Ti3SiC2 in P63/mmc, H migration by the interstitial mechanism, no tunneling, in the fastest direction, within the (001) plane | r2SCAN + harmonic transition-state theory (remark: not checked against measurements) | base-10 logarithm of the diffusivity D (m²/s) at 100 °C: -11.6 | base-10 logarithm of the diffusivity D (m²/s) at 400 °C: -9.3 | base-10 logarithm of the diffusivity D (m²/s) at 800 °C: -8.2 | apparent activation energy of the diffusion coefficient at 400 °C: 0.39 eV | log₁₀ of the diffusivity prefactor in m²/s at 400 °C: -6.4
V2N in P-31m, C migration by the interstitial mechanism, on the way C takes a site of N and pushes that atom out, in the slowest direction, within the (001) plane | PBEsol + harmonic transition-state theory on rescaled r2SCAN geometries and vibrations (remark: not checked against measurements; the lowest interstitial has a host atom off its site, which may take a high barrier to reach; in the undisturbed crystal it would dissolve less, bind to vacancies more strongly and perhaps move faster; one saddle of the network is mostly a move of host atoms, with an assumed prefactor) | base-10 logarithm of the diffusivity D (m²/s) at 100 °C: -44.3 | base-10 logarithm of the diffusivity D (m²/s) at 400 °C: -27.5 | base-10 logarithm of the diffusivity D (m²/s) at 800 °C: -19.8 | apparent activation energy of the diffusion coefficient at 400 °C: 2.78 eV | log₁₀ of the diffusivity prefactor in m²/s at 400 °C: -6.7
MoSi₂ (moly disilicide) in #139, diffusion of interstitial boron, along the slowest direction, in the (001) plane | RPBE + harmonic transition-state theory on rescaled r2SCAN geometries and vibrations (remark: not checked against measurements; most of the impurity would be trapped at vacancies, so a measured diffusivity would be lower) | base-10 logarithm of the diffusivity D (m²/s) at 100 °C: -39.7 | base-10 logarithm of the diffusivity D (m²/s) at 400 °C: -24.7 | base-10 logarithm of the diffusivity D (m²/s) at 800 °C: -17.7 | apparent activation energy of the diffusion coefficient at 400 °C: 2.50 eV | log₁₀ of the diffusivity prefactor in m²/s at 400 °C: -5.9
RuSi (ruthenium monosilicide) in #221, diffusion of interstitial helium | r2SCAN+rVV10 + harmonic transition-state theory on rescaled r2SCAN geometries and vibrations (remark: not checked against measurements; the barrier differs much at the rougher settings that chose the path; most of the impurity would be trapped at vacancies, so a measured diffusivity would be lower) | base-10 logarithm of the diffusivity D (m²/s) at 100 °C: -14.7 | base-10 logarithm of the diffusivity D (m²/s) at 400 °C: -11.0 | base-10 logarithm of the diffusivity D (m²/s) at 800 °C: -9.3 | apparent activation energy of the diffusion coefficient at 400 °C: 0.61 eV | log₁₀ of the diffusivity prefactor in m²/s at 400 °C: -6.4
VN (vanadium mononitride) in #187, diffusion of interstitial fluorine, via F–N kick-out, lowest-diffusivity direction, almost isotropic | r2SCAN + harmonic transition-state theory (remark: not checked against measurements; a lower path may have been missed; most of the impurity would be trapped at vacancies, so a measured diffusivity would be lower) | base-10 logarithm of the diffusivity D (m²/s) at 100 °C: -60.0 | base-10 logarithm of the diffusivity D (m²/s) at 400 °C: -35.8 | base-10 logarithm of the diffusivity D (m²/s) at 800 °C: -24.5 | apparent activation energy of the diffusion coefficient at 400 °C: 4.04 eV | log₁₀ of the diffusivity prefactor in m²/s at 400 °C: -5.5
AlTi₂C in #194, diffusion of interstitial phosphorus, direction of minimum diffusion coefficient: [001] | PBEsol + harmonic transition-state theory on rescaled r2SCAN geometries and vibrations (remark: not checked against measurements; most of the impurity would be trapped at vacancies, so a measured diffusivity would be lower) | base-10 logarithm of the diffusivity D (m²/s) at 100 °C: -77.5 | base-10 logarithm of the diffusivity D (m²/s) at 400 °C: -45.6 | base-10 logarithm of the diffusivity D (m²/s) at 800 °C: -30.8 | apparent activation energy of the diffusion coefficient at 400 °C: 5.31 eV | log₁₀ of the diffusivity prefactor in m²/s at 400 °C: -5.8
NbAl₃ (niobium trialuminide) in #139, diffusion of interstitial phosphorus, in the (001) plane, along the fastest axis | PBEsol + harmonic transition-state theory on rescaled r2SCAN geometries and vibrations (remark: not checked against measurements; most of the impurity would be trapped at vacancies, so a measured diffusivity would be lower) | base-10 logarithm of the diffusivity D (m²/s) at 100 °C: -15.2 | base-10 logarithm of the diffusivity D (m²/s) at 400 °C: -11.3 | base-10 logarithm of the diffusivity D (m²/s) at 800 °C: -9.5 | apparent activation energy of the diffusion coefficient at 400 °C: 0.65 eV | log₁₀ of the diffusivity prefactor in m²/s at 400 °C: -6.5
Ag in Fm-3m, C migration by the interstitial mechanism | r2SCAN + harmonic transition-state theory (remark: this method missed its lab check on diffusivities) | base-10 logarithm of the diffusivity D (m²/s) at 100 °C: -17.0 | base-10 logarithm of the diffusivity D (m²/s) at 400 °C: -11.8 | base-10 logarithm of the diffusivity D (m²/s) at 800 °C: -9.4 | apparent activation energy of the diffusion coefficient at 400 °C: 0.87 eV | log₁₀ of the diffusivity prefactor in m²/s at 400 °C: -5.3
Ti5Si3 in P63/mcm, Cl migration by the interstitial mechanism, in the fastest direction, along [001] | r2SCAN+rVV10 + harmonic transition-state theory on rescaled r2SCAN geometries and vibrations (remark: not checked against measurements; one saddle of the network is mostly a move of host atoms, with an assumed prefactor) | base-10 logarithm of the diffusivity D (m²/s) at 100 °C: -47.5 | base-10 logarithm of the diffusivity D (m²/s) at 400 °C: -29.2 | base-10 logarithm of the diffusivity D (m²/s) at 800 °C: -20.7 | apparent activation energy of the diffusion coefficient at 400 °C: 3.04 eV | log₁₀ of the diffusivity prefactor in m²/s at 400 °C: -6.5
Ta2C in P-3m1, O migration by the interstitial mechanism, in the fastest direction, within the (001) plane | RPBE + harmonic transition-state theory on rescaled r2SCAN geometries and vibrations (remark: not checked against measurements; one saddle of the network is mostly a move of host atoms, with an assumed prefactor) | base-10 logarithm of the diffusivity D (m²/s) at 100 °C: -27.2 | base-10 logarithm of the diffusivity D (m²/s) at 400 °C: -17.8 | base-10 logarithm of the diffusivity D (m²/s) at 800 °C: -13.6 | apparent activation energy of the diffusion coefficient at 400 °C: 1.54 eV | log₁₀ of the diffusivity prefactor in m²/s at 400 °C: -6.3
TiSi₂ (titanium disilicide) in #63, diffusion of interstitial sulfur, S kicks out Si and occupies its site during migration, slowest axis ∥ [010] | r2SCAN + harmonic transition-state theory (remark: not checked against measurements; an unconverged hop may be higher; most of the impurity would be trapped at vacancies, so a measured diffusivity would be lower) | base-10 logarithm of the diffusivity D (m²/s) at 100 °C: -23.8 | base-10 logarithm of the diffusivity D (m²/s) at 400 °C: -16.1 | base-10 logarithm of the diffusivity D (m²/s) at 800 °C: -12.5 | apparent activation energy of the diffusion coefficient at 400 °C: 1.27 eV | log₁₀ of the diffusivity prefactor in m²/s at 400 °C: -6.6
WN (tungsten mononitride) in #221, diffusion of interstitial argon, at the energy minimum Ar displaces one N atom and sits on its lattice site | RPBE + harmonic transition-state theory on rescaled r2SCAN geometries and vibrations (remark: not checked against measurements; the lowest interstitial has a host atom off its site, which may take a high barrier to reach; in the undisturbed crystal it would dissolve less, bind to vacancies much more strongly and perhaps move faster; the small cell strains the interstitial, raising its energy; one saddle of the network is mostly a move of host atoms, with an assumed prefactor; a lower path may have been missed; most of the impurity would be trapped at vacancies, so a measured diffusivity would be lower; reaching this path from the most stable site may cost more) | base-10 logarithm of the diffusivity D (m²/s) at 100 °C: -52.5 | base-10 logarithm of the diffusivity D (m²/s) at 400 °C: -32.5 | base-10 logarithm of the diffusivity D (m²/s) at 800 °C: -23.3 | apparent activation energy of the diffusion coefficient at 400 °C: 3.31 eV | log₁₀ of the diffusivity prefactor in m²/s at 400 °C: -7.7
RuAl in Pm-3m, Br migration by the interstitial mechanism | PBEsol + harmonic transition-state theory on rescaled r2SCAN geometries and vibrations (remark: not checked against measurements; the small cell strains the interstitial, raising its energy; the small cell strains the saddle, raising its energy; most of the impurity would be trapped at vacancies, so a measured diffusivity would be lower) | base-10 logarithm of the diffusivity D (m²/s) at 100 °C: -19.8 | base-10 logarithm of the diffusivity D (m²/s) at 400 °C: -13.6 | base-10 logarithm of the diffusivity D (m²/s) at 800 °C: -10.8 | apparent activation energy of the diffusion coefficient at 400 °C: 1.02 eV | log₁₀ of the diffusivity prefactor in m²/s at 400 °C: -6.0
Ni₂Si (dinickel silicide) in #62, diffusion of interstitial boron, direction of minimum diffusion coefficient: [100] | RPBE + harmonic transition-state theory on rescaled r2SCAN geometries and vibrations (remark: not checked against measurements; most of the impurity would be trapped at vacancies, so a measured diffusivity would be lower; reaching this path from the most stable site may cost more) | base-10 logarithm of the diffusivity D (m²/s) at 100 °C: -17.4 | base-10 logarithm of the diffusivity D (m²/s) at 400 °C: -12.4 | base-10 logarithm of the diffusivity D (m²/s) at 800 °C: -10.1 | apparent activation energy of the diffusion coefficient at 400 °C: 0.83 eV | log₁₀ of the diffusivity prefactor in m²/s at 400 °C: -6.2
Al₃Ni₂ in #164, diffusion of interstitial iodine, I replacing Al at rest, the Al atom expelled, slowest in-plane direction of (001) | RPBE + harmonic transition-state theory on rescaled r2SCAN geometries and vibrations (remark: not checked against measurements; the lowest interstitial has a host atom off its site, which may take a high barrier to reach; in the undisturbed crystal it would dissolve less, bind to vacancies much more strongly and perhaps move faster; one saddle of the network is mostly a move of host atoms, with an assumed prefactor; most of the impurity would be trapped at vacancies, so a measured diffusivity would be lower; reaching this path from the most stable site may cost more) | base-10 logarithm of the diffusivity D (m²/s) at 100 °C: -22.9 | base-10 logarithm of the diffusivity D (m²/s) at 400 °C: -16.0 | base-10 logarithm of the diffusivity D (m²/s) at 800 °C: -12.8 | apparent activation energy of the diffusion coefficient at 400 °C: 1.14 eV | log₁₀ of the diffusivity prefactor in m²/s at 400 °C: -7.4
TaSi₂ (tantalum disilicide) in #180, diffusion of interstitial chlorine, in the (001) plane, along the fastest axis | r2SCAN+rVV10 + harmonic transition-state theory on rescaled r2SCAN geometries and vibrations (remark: not checked against measurements; one saddle of the network is mostly a move of host atoms, with an assumed prefactor; most of the impurity would be trapped at vacancies, so a measured diffusivity would be lower) | base-10 logarithm of the diffusivity D (m²/s) at 100 °C: -17.7 | base-10 logarithm of the diffusivity D (m²/s) at 400 °C: -12.8 | base-10 logarithm of the diffusivity D (m²/s) at 800 °C: -10.6 | apparent activation energy of the diffusion coefficient at 400 °C: 0.80 eV | log₁₀ of the diffusivity prefactor in m²/s at 400 °C: -6.8
PtAl₂ (platinum dialuminide) in #225, diffusion of interstitial sulfur, at the energy minimum S displaces one Pt atom and sits on its lattice site | RPBE + harmonic transition-state theory on rescaled r2SCAN geometries and vibrations (remark: not checked against measurements; the lowest interstitial has a host atom off its site, which may take a high barrier to reach; in the undisturbed crystal it would dissolve less, bind to vacancies much more strongly and perhaps move faster) | base-10 logarithm of the diffusivity D (m²/s) at 100 °C: -33.3 | base-10 logarithm of the diffusivity D (m²/s) at 400 °C: -21.5 | base-10 logarithm of the diffusivity D (m²/s) at 800 °C: -16.2 | apparent activation energy of the diffusion coefficient at 400 °C: 1.94 eV | log₁₀ of the diffusivity prefactor in m²/s at 400 °C: -7.0
Ni₃Al (trinickel aluminide) in #221, diffusion of interstitial helium | RPBE + harmonic transition-state theory on rescaled r2SCAN geometries and vibrations (remark: not checked against measurements; run without spin, though r2SCAN would give the crystal moments; most of the impurity would be trapped at vacancies, so a measured diffusivity would be lower) | base-10 logarithm of the diffusivity D (m²/s) at 100 °C: -13.1 | base-10 logarithm of the diffusivity D (m²/s) at 400 °C: -9.8 | base-10 logarithm of the diffusivity D (m²/s) at 800 °C: -8.3 | apparent activation energy of the diffusion coefficient at 400 °C: 0.55 eV | log₁₀ of the diffusivity prefactor in m²/s at 400 °C: -5.8
V₂AlC (vanadium aluminium carbide) in #194, diffusion of interstitial nitrogen, in the (001) plane, along the fastest axis | PBEsol + harmonic transition-state theory on rescaled r2SCAN geometries and vibrations (remark: not checked against measurements; one saddle of the network is mostly a move of host atoms, with an assumed prefactor; most of the impurity would be trapped at vacancies, so a measured diffusivity would be lower) | base-10 logarithm of the diffusivity D (m²/s) at 100 °C: -32.4 | base-10 logarithm of the diffusivity D (m²/s) at 400 °C: -20.6 | base-10 logarithm of the diffusivity D (m²/s) at 800 °C: -15.1 | apparent activation energy of the diffusion coefficient at 400 °C: 1.97 eV | log₁₀ of the diffusivity prefactor in m²/s at 400 °C: -5.9
AlTa₂C in #194, diffusion of interstitial chlorine, direction of minimum diffusion coefficient: [001] | r2SCAN + harmonic transition-state theory (remark: not checked against measurements) | base-10 logarithm of the diffusivity D (m²/s) at 100 °C: -93.1 | base-10 logarithm of the diffusivity D (m²/s) at 400 °C: -54.1 | base-10 logarithm of the diffusivity D (m²/s) at 800 °C: -36.1 | apparent activation energy of the diffusion coefficient at 400 °C: 6.47 eV | log₁₀ of the diffusivity prefactor in m²/s at 400 °C: -5.7
an extra C atom in amorphous Ta75Si25, mean over cells, no tunneling | PBEsol + harmonic transition-state theory on rescaled r2SCAN geometries and vibrations (remark: not checked against measurements; the glass itself settled at a site, which makes this unsure; a most stable site has a host atom moved to another place, and a lower one may have been missed; for H in metallic glasses such barriers are mostly above the measured ones; a learned potential made the glass; may be off by several orders of magnitude) | lg(D/(m²·s⁻¹)) at 25 °C: -50.0 | lg(D/(m²·s⁻¹)) at 100 °C: -41.2 | lg(D/(m²·s⁻¹)) at 400 °C: -25.7
TaN (tantalum mononitride) in #189, diffusion of interstitial boron, B on the N site with that atom kicked out in the ground state, along the fastest diffusion direction, [001] | r2SCAN + harmonic transition-state theory (remark: not checked against measurements; one saddle of the network is mostly a move of host atoms, with an assumed prefactor; most of the impurity would be trapped at vacancies, so a measured diffusivity would be lower) | base-10 logarithm of the diffusivity D (m²/s) at 100 °C: -49.6 | base-10 logarithm of the diffusivity D (m²/s) at 400 °C: -30.3 | base-10 logarithm of the diffusivity D (m²/s) at 800 °C: -21.3 | apparent activation energy of the diffusion coefficient at 400 °C: 3.21 eV | log₁₀ of the diffusivity prefactor in m²/s at 400 °C: -6.2
TiAlN2 in I41/amd, I migration by the interstitial mechanism, at rest I takes a site of N and pushes that atom out, in the fastest direction, within the (001) plane | PBEsol + harmonic transition-state theory on rescaled r2SCAN geometries and vibrations (remark: not checked against measurements; the small cell strains the interstitial, raising its energy; the small cell strains the saddle, raising its energy; one saddle of the network is mostly a move of host atoms, with an assumed prefactor; a lower path may have been missed; most of the impurity would be trapped at vacancies, so a measured diffusivity would be lower; reaching this path from the most stable site may cost more) | base-10 logarithm of the diffusivity D (m²/s) at 100 °C: -60.9 | base-10 logarithm of the diffusivity D (m²/s) at 400 °C: -37.1 | base-10 logarithm of the diffusivity D (m²/s) at 800 °C: -25.9 | apparent activation energy of the diffusion coefficient at 400 °C: 3.98 eV | log₁₀ of the diffusivity prefactor in m²/s at 400 °C: -7.2
RhAl (rhodium aluminide) in #221, diffusion of interstitial phosphorus | PBEsol + harmonic transition-state theory on rescaled r2SCAN geometries and vibrations (remark: not checked against measurements; the small cell strains the interstitial, raising its energy; the small cell strains the saddle, raising its energy; most of the impurity would be trapped at vacancies, so a measured diffusivity would be lower) | base-10 logarithm of the diffusivity D (m²/s) at 100 °C: -14.8 | base-10 logarithm of the diffusivity D (m²/s) at 400 °C: -11.3 | base-10 logarithm of the diffusivity D (m²/s) at 800 °C: -9.6 | apparent activation energy of the diffusion coefficient at 400 °C: 0.59 eV | log₁₀ of the diffusivity prefactor in m²/s at 400 °C: -6.9